AM05 predicts that cubic LuNiZnIn intermetallic (#216) (remark: doubtful) has a density of states N(E) averaged over approximately EF ± 0.4 eV of 0.424 states/eV per atom.